Formula & Case & Functional & Remark & C_Q(¹¹⁵In) [MHz] \\
\hline
amorphous InGaZnO4 (cooled at 3 K/ps) & In atom (bonded to 5 O and 1 H; to 5 O without the defect; 1.86 Å from the defect) at interstitial H (charge -1; as H on metal; nearest metals Zn at 1.8 Å, In at 1.9 Å, Zn at 2.5 Å, In at 3.4 Å and Zn at 3.5 Å) & LAK on r2SCAN geometries & such values missed their lab check, which had only other elements; a learned potential made the glass; usually not the lowest form at this charge; includes a lasting rearrangement of the glass; the sign means little, as η is near 1 & -141 \\